Calculations on Mg4ZnS5 (R-3m) with PET-MAD-S 1.6 (machine-learned potential) yield a shear modulus (Hill average) of 48.56 GPa, a Young's modulus (Hill average) of 122.1 GPa, an elastic constant C11 of 152.6 GPa, an elastic constant C12 of 52.60 GPa, an elastic constant C13 of 46.45 GPa and an elastic constant C33 of 158.9 GPa. Calculations on CCl₃F₃Si (C2/m) (at p = 3 GPa) with HSE06+D3 yield a calculated smallest direct gap of 7.747 eV. Calculations on AgCu₂AsSeS₃ (Cm) with MACE-MPA-0 (machine-learned potential) yield a volume of 21 Å³ per atom. Calculations on Nb3GaN (Cmcm) (-1.6% biaxial strain in the (001) plane) with DFT-HSE06 yield a volume of 14 Å³ per atom. With EAM (force field), we obtain for Ag₃Pt (I4/mmm) an elastic constant C44 of 66.00 GPa, a Poisson's ratio (Hill average) of 0.360, a longitudinal speed of sound in a polycrystal of 3.899 km/s, a transverse speed of sound in a polycrystal of 1.823 km/s and an elastic Debye temperature of 243.3 K. Calculations on NiKO₆I (P312) (ε_[0001] = +2.4%, uniaxial) with DFT-r2SCAN (remark: doubtful) yield a hole mass (harmonic mean over directions) of 4.427 m_e. With DFT-r2SCAN, we obtain for MoC (F-43m) a calculated band gap of 0.0 eV. Measurements on MoC (phase not stated) find a band gap of 0 eV (a metal, no gap). Calculations on InCd₂SbO₆ (R3) with DFT-PBEsol yield a lowest optical phonon at the zone centre (negative if imaginary) of 92.13 cm⁻¹. Calculations on LuOF (R-3m) (on the lattice of DyOF) with DFT-r2SCAN yield a shear modulus (Hill average) of 56.64 GPa, a Young's modulus (Hill average) of 144.8 GPa, an elastic constant C11 of 201.9 GPa, an elastic constant C12 of 75.41 GPa and an elastic constant C13 of 75.07 GPa. Calculations on NiCo₄InSe₈ (F-43m) with DFT-r2SCAN yield a Poisson's ratio (Hill average) of 0.336, a longitudinal speed of sound in a polycrystal of 4.667 km/s, a transverse speed of sound in a polycrystal of 2.318 km/s and an elastic Debye temperature of 292.2 K. Calculations on AlLiTl₂H₆ (Fm-3m) with LAK yield a formation energy of 0.0 eV per atom. With DFT-HSE06, we obtain for SnMoTe4 (Cm) a density of states within about 0.2 eV of the Fermi level of 0.389 states/eV per atom. Calculations on Zr₂PtS₃Se₃ (R3) with r²SCAN+D3(BJ) yield a density of 5.702 g/cm³, a mean distance to the nearest neighbour of 2.500 Å, a lattice constant a of 6.276 Å, a lattice constant c of 18.20 Å and a mean distance from the Pt site to its 6 nearest neighbours of 2.495 Å. Calculations on Ce2CuAgO2S2 (P21/m) with DFT-PBEsol yield a formation energy of -2.0 eV per atom. With SevenNet-0 (machine-learned potential), we obtain for PdTa (Pm-3m) an energy relative to the P4/nmm structure of 189.3 meV/atom. Calculations on La₃AsS₃ (P2₁/m) (ε_[001] = -0.8%, uniaxial) with DFT-PBEsol yield a volume of 28 Å³ per atom. Calculations on C10H8Br2I2Sb2Pt (P-1) with rVV10 (remark: without LO-TO splitting) yield a highest zone-center phonon of 3121 cm⁻¹. Calculations on Co4Pd (R-3m) (no spin) with DFT-PBEsol (remark: doubtful) yield an energy relative to the ferromagnetic start of 222.3 meV per Co atom. With DFT-PBEsol, we obtain for RhBa₃C₃N₃ (P6₃/m) (ε_[11-20] = +1.6%, uniaxial) a volume of 21 Å³ per atom. With DFT-r2SCAN, we obtain for Ga₃InP₂Sb₂ (Cmm2) a shear modulus (Hill average) of 37.86 GPa, a Young's modulus (Hill average) of 94.61 GPa, a Poisson's ratio (Hill average) of 0.249, a Vickers hardness (empirical estimate) of 5.717 GPa and a longitudinal speed of sound in a polycrystal of 4.726 km/s. Calculations on RuCu₃Ti₂ (Cmmm) with DFT-r2SCAN yield a lowest optical phonon at the zone centre (negative if imaginary) of 138.8 cm⁻¹. With DFT-r2SCAN, we obtain for anorpiment (As2S3) (P-1) an onset of strong absorption (10 per μm) of 2.778 eV, a reflectance at 589 nm of 25.03 %, a refractive index at 589 nm of 3.002, an extinction coefficient at 589 nm of 0.001, a refractive index at 193 nm of 1.923 and an extinction coefficient at 193 nm of 1.893. In experiments on As2S3 (amorphous), the refractive index is 2.4 (at 2000 nm). With PBEsol+DMFT, we obtain for V₅Se₂S₂ (C2/m) (biaxial ε∥ = +1.2%, (001) plane) a calculated band gap of 0.0 eV. With DFT-r2SCAN, we obtain for Mg₃P₂ (C2/m) (remark: doubtful: two programs disagree under PBEsol) a formation energy of -0.8 eV per atom. Experimentally, Mg3P2 (cubic, Ia-3) has a formation enthalpy of -466 kJ/mol. Calculations on W₅Se₂ (I4/mmm) with optB88-vdW yield a density of states within about 0.2 eV of the Fermi level of 0.546 states/eV per atom. Calculations on KS (P63/mmc) (started as wurtzite) with DFT-r2SCAN yield a density of states within about 0.2 eV of the Fermi level of 3.362 states/eV per atom, a mean Fermi velocity of 0.696 10⁵ m/s and an energy relative to the P-62m structure of 805.0 meV/atom. Calculations on AgTiHf (P4/nmm) with LAK yield a density of states within about 0.2 eV of the Fermi level of 0.909 states/eV per atom. With DFT-PBEsol, we obtain for PtFe₂Co₃ (P3m1) an elastic constant C13 of 153.5 GPa, an elastic constant C33 of 389.7 GPa, an elastic constant C44 of 44.74 GPa, a largest spin moment on one atom of 2.701 μB, a Poisson's ratio (Hill average) of 0.373 and a longitudinal speed of sound in a polycrystal of 5.220 km/s. Calculations on O3-CoO₂ with r²SCAN+rVV10 yield a magnetic moment of 0.3 μB per atom. With AM05, we obtain for Ti₂C (P-3m1) a density of states within about 0.2 eV of the Fermi level of 0.750 states/eV per atom and a mean Fermi velocity of 2.476 10⁵ m/s. With vdW-DF-cx, we obtain for Al₂TeSe (P-3m1) a volume of 28 Å³ per atom. With DFT-PBEsol, we obtain for RuIn3 (P42/mnm) (-1.6% uniaxial strain along [100]) an energy relative to the unstrained cell of 2.218 meV/atom and a uniaxial stress, positive in tension of -1.956 GPa.